First-principles data

Task: estimate the GGA-PBEsol result for Cs₂SSn₂Te₅ (space group P1, triclinic).
Answer: incompressibility 12 GPa

Task: estimate the GGA-PBEsol result for C₂Co₄Ru₂ScZr (space group I4/mmm, tetragonal).
Answer: incompressibility 251 GPa

Task: estimate the MACE-MPA-0 (machine-learned potential) result for Cs₃H₄RbSe₄ (space group P1, triclinic) (remark: doubtful: it relaxed to a cell whose proportions differ from the given one's by over 8%).
Answer: incompressibility 12 GPa

Q: What does GGA-PBEsol give for In₃NaP₂S₂ (space group P-4m2, tetragonal)?
A: The incompressibility is 47 GPa.

Task: estimate the PET-MAD-S 1.6 (machine-learned potential) result for LiNaTe (space group F-43m, cubic).
Answer: incompressibility 23 GPa

Task: estimate the rVV10 result for In4Bi3SbS4 (space group P1).
Answer: incompressibility 19 GPa

Task: estimate the MACE-MPA-0 (machine-learned potential) result for As₂CaSb₂Sr (space group Pm, monoclinic).
Answer: incompressibility 36 GPa

Q: What does GGA-PBEsol give for Sr2IrRhN2 (space group Pmmm)?
A: The incompressibility is 114 GPa.

Q: What does MACE-MPA-0 (machine-learned potential) give for As₃Cd₂PSi₂ (space group C2, monoclinic)?
A: The incompressibility is 67 GPa.

Task: estimate the GGA-PBEsol result for Sc3GaN4 (space group Pmmm).
Answer: incompressibility 213 GPa

Q: What does GGA-PBEsol give for LiPt₂Zn₃Zr₃ (space group P-62m, hexagonal)?
A: The incompressibility is 125 GPa.

Task: estimate the PET-MAD-S 1.6 (machine-learned potential) result for Au₂CdS₃SeSn (space group Cm, monoclinic).
Answer: incompressibility 42 GPa